Calculated properties

monoclinic Cs4MgCdSn2 in C2/m, No. 12
functional: PBEsol0
calculated energy gap: 1.3 eV

rhombohedral Hg7S5SeTe in R3m, No. 160
functional: GGA-PBEsol
calculated energy gap: 0.0 eV

tetragonal Pb2SnSiSb4 in I-4, No. 82, under an applied pressure of 4.5 GPa
functional: SCAN
calculated energy gap: 0.0 eV

hexagonal LaF3 in P63/mmc, No. 194, [0001] axis strained by +2%, remaining dimensions unchanged
functional: QSGW
calculated energy gap: 12.8 eV
experimental value: unstrained LaF3 (P-3c1): band gap 10.0 eV (approximate value)